{"compound": "fluorinated monoclinic HfO2(-111), with 18.3 F per nm²", "system": "surface Hf atom (bonded to 3 O and 4 F, and to N of the adsorbate; 1.8 Å below the adsorbate-free surface's top heavy atom) beside intact adsorbed NMe3, coverage 0.76 per nm²", "method": "r2SCAN+rVV10", "remark": "the surface is metastable, as it has a lower form; a bond of the surface opens", "smallest bond length d(Hf–O) [angstrom]": 1.98, "longest Hf–O bond length [angstrom]": 2.14, "smallest bond length d(Hf–F) [angstrom]": 2.12, "longest Hf–F bond length [angstrom]": 2.33, "bond length between surface Hf and adsorbate N [angstrom]": 2.44}